Simulation summary

## BaAg3Cd2 (P6/mmm), (11-21) surface
DFT (r2SCAN) results
work function φ: 3.27 eV